DFT results

r²SCAN run on cobalt solute at the Σ5 (310)[001] coincidence-site-lattice symmetric tilt boundary in bcc niobium, one Nb atom replaced by solute per 0.86 nm² of GB, 2.7 Å from the boundary plane (remark: this method missed its lab check; the two sides sheared, so it depends on the coverage) finished: solute binding energy relative to a substitutional site in bulk Nb, negative if bound = 0.07 eV